First-principles data

According to PBE+D3(BJ), monoclinic WMo$_{3}$SeS$_{5}$Te$_{2}$ in Pm has a formation energy of -0.73 eV/atom.
At the PBE level, the (001) surface of PdF2 in Pa-3 (10.5 Å film) (remark: doubtful: the cells may differ in a second way, such as a distortion that only some of them made, so their differences needn't come from the stated change) shows an electron affinity of 6.07 eV.
According to PBEsol, orthorhombic Ta$_{2}$W$_{2}$Mo in Fmm2 has a density of states within about 0.2 eV of the Fermi level of 0.550 states/eV per atom.
According to r2SCAN, Heusler NbRu$_{2}$Al has a density of states within about 0.4 eV of the Fermi level of 0.070 states/eV per atom.
According to PBEsol, the (001) facet of cubic CdO in Fm$\bar{3}$m (16.5 Å film) has a mean distance to the nearest neighbour of 2.339 Å, a distance between the film's outermost nuclei of 14.07 Å and a shortest distance between two atoms of 2.328 Å.
At the PET-MAD-S 1.6 (machine-learned potential) level, Ti2HfCN2 in Immm (remark: without LO-TO splitting) shows a highest zone-center phonon of 679 cm-1.
According to HSE06+D3(BJ), triclinic Na$_{6}$AsPS$_{4}$Se$_{4}$ in P1 has a computed band gap of 2.02 eV.
According to r2SCAN+D3(BJ), monoclinic WMoS$_{2}$Te$_{2}$ in Cm has a hole mass (harmonic mean over directions) of 0.868 m_e.
According to revPBE, BaSrCaReS6 in I-4 has a computed band gap of 0.00 eV.
At the MACE-MPA-0 (machine-learned potential) level, a 2D sheet of Bi$_{6}$SeS$_{2}$Te$_{6}$ (remark: doubtful: the cell and its end members may not have kept one structure) shows an energy of mixing from Bi2SeTe2 and Bi2STe2 as such sheets of 2.475 meV/atom.
According to PBE+D3, a neutral Al vacancy (4-fold site) in Al4SnO8 in C2/m (39-atom cell, from the pure elements) (remark: doubtful: it includes the strain energy of another functional's geometry) has a formation energy of 12.17 eV.
According to PBE, the (001) surface of Ti2NbN3 in Immm (18.3 Å film) has a work function of 3.41 eV.
According to vdW-DF-cx, the (110) facet of cubic Li$_{2}$AgPd in Fm$\bar{3}$m (8.4 Å film) has a work function of 3.76 eV.
At the PET-OMAD-S (machine-learned potential) level, the (10$\bar{1}$0) facet of hexagonal TaCr$_{2}$ in P6$_{3}$/mmc (4.2 Å film) shows a surface energy of 3.30 J/m2.
At the PBEsol level, the neutral C vacancy in Zr$_{2}$InC MAX phase (32-atom cell) shows a density of states within about 0.4 eV of the Fermi level of 0.421 states/eV per atom.
According to AM05, the (010) facet of monoclinic LiBO$_{2}$ (10.9 Å film) has an electron affinity of 0.74 eV.
According to HSE06@PBE, the (010) facet of orthorhombic ZnGeN$_{2}$ (13.0 Å film) has a computed band gap of 2.83 eV. Experimentally, ZnGeN2 (Pna21) has a band gap of 3.4 eV (vapor-liquid-solid grown, photoluminescence).
According to rev-vdW-DF2, a 2D sheet of 2H-WTe$_{2}$ in P6$_{3}$/mmc (4 layers) has a mean distance to the nearest neighbour of 2.733 Å, a height between the outermost atoms of 24.86 Å and a mean spacing of the layers of 7.077 Å.
At the revPBE+D3(BJ) level, the neutral As vacancy (site 2 of 5) in trigonal Al$_{6}$As$_{5}$Sb in P3m1 (36-atom cell, from the pure elements) (remark: doubtful: it includes the strain energy of another functional's geometry) shows a formation energy of 4.15 eV.
At the SCC-DFTB (tight binding) level, the (11$\bar{2}$0) facet of hcp Ag (8.8 Å film) shows a computed band gap of 0.00 eV. As measured, bulk Ag (Fm-3m) has a band gap of 0 eV (a metal, no gap).
At the SevenNet-0 (machine-learned potential) level, the (110) surface of FeCo4 in I4/mmm (3.5 Å film) shows a surface energy of 2.01 J/m2.
According to r2SCAN, the (100) facet of tetragonal Y$_{3}$Al$_{2}$ in P4$_{2}$/mnm (8.2 Å film) has a density of states within about 0.2 eV of the Fermi level of 1.089 states/eV per atom.
At the PBE level, cubic LaB$_{12}$ in Fm$\bar{3}$m shows a density of states within about 0.4 eV of the Fermi level of 0.086 states/eV per atom.
At the r2SCAN level, tetragonal NaLiCl$_{2}$ in P4/mmm shows an electron effective mass of 0.44 m_e.